CrCdCs₂Cl₆ (I4/mmm, no. 139) was studied in r2SCAN+U+rVV10, where its volume equals 27.4 Å³ per atom.
The 121Sb Mössbauer spectrum of YbMn2Sb2 (P-3m1) was studied in r2SCAN+rVV10, where its isomer shift against InSb (Sb) equals 1.77 mm/s, its quadrupole coupling (Sb) equals 0.16 mm/s, its field gradient Vzz (Sb) equals -0.36 ×10²¹ V/m² and its field gradient's asymmetry (Sb) equals 0.00.